First-principles data

compound & space group & functional & result \\
\hline
In$_{5}$Ga$_{2}$PAs$_{6}$ & R3m, no. 160 & DFT-PBEsol & lattice constant a 4.200 Å; lattice constant c 72.15 Å; density 5.396 g/cm³; mean distance to the nearest neighbour 2.545 Å; shortest distance from As to its first shell of neighbours 2.452 Å; longest distance from As to its first shell of neighbours 2.639 Å \\
B4 C4 Cu1 Li3 & P2/m & DFT-PBE & lattice constant a 4.768 Å; lattice constant b 2.765 Å; lattice constant c 7.460 Å; density 3.017 g/cm³; mean distance to the nearest neighbour 1.803 Å; β of the conventional cell 100.6 ° \\